First-principles data

r2SCAN gives Pb7Bi2Te10 (R-3m) a formation energy from the elements of -0.41 eV per atom.

r2SCAN predicts that LaCuSi (P63/mmc) has a formation energy from the elements of -0.67 eV per atom.